First-principles data

When SnSe (Cmcm) (-1.5% uniaxial strain along [100]) is calculated with vdW-DF-C09 (remark: doubtful: the gap is so narrow that the bands may be inverted), the electron effective mass m* is 0.19 mₑ.
When dolomite-type CaB2SnO6 is calculated with optB88-vdW, the electron effective mass m* is 0.73 mₑ.
When hexagonal CdTe is calculated with r2SCAN+rVV10, the electron effective mass m* is 0.09 mₑ. As measured, CdTe (zincblende, F-43m) has an electron mass of 0.11 m_e (300 K).
When GeSi2N4 (P21/m) is calculated with vdW-DF-C09, the electron effective mass m* is 0.49 mₑ.